DFT results

## YSeO3F (space group P21/m), (010) surface, 14.0 Å film
r2SCAN results
IP: 6.9 eV